Q: What does r²SCAN+rVV10 give for C14H14BrNO2 [Cc, monoclinic]?
A: The electron mass (at 10° from a) is 2.7 m_e, the electron mass (at 10° from the normal to the ab plane) is 11 m_e and the electron mass (along b) is 40 m_e.

Q: What does r²SCAN give for AgAsOSe [P21]?
A: The electron mass (at 21° from a) is 0.56 m_e, the electron mass (along b) is 0.65 m_e and the electron mass (at 10° from [10−1]) is 1.6 m_e.

Q: What does r²SCAN+U give for Na2LiCoF6 [I4/m, tetragonal]?
A: The electron mass (in the ab plane) is 8.7 m_e and the electron mass (along c) is 6.2 m_e.

Task: estimate the r²SCAN result for Cs2Pb3F8 [C2/m, monoclinic].
Answer: electron mass (along b) 0.59 m_e, electron mass (at 15° from [10−1]) 0.74 m_e and electron mass (at 26° from [101]) 0.99 m_e